a Ga dangling bond (backed by three N) with added S near the interface of Si3N4 on the polar faces of GaN, 0.6 Å into the GaN from interface 1, the Ga face, (0001), of GaN against Si3N4 / HISS (remark: one site in one model; a metastable level in HSE06; a lower structure may be missing; the passivant also bonds to other atoms; the same calculation in HSE06 missed its lab check) / ε(0/-1) − E_VBM, GaN 1.89 eV
an O vacancy with added F near the interface of SiO2 on GaN(1-100), 0.7 Å into the amorphous SiO2 from interface 1 / HISS (remark: one site in one model; one charge is only metastable; the same calculation in HSE06 missed its lab check) / ε(+1/0) − E_VBM, GaN 4.09 eV
C on Ga's site with added H near the interface of Al2O3 on GaN(0001), interface 1 (Al2O3 on Ga-polar GaN(0001)), 5.9 Å into the GaN / HISS (remark: one site in one model; the passivant doesn't stay bonded at the defect; the same calculation in HSE06 missed its lab check) / ε(+2/0) − E_VBM, GaN 2.57 eV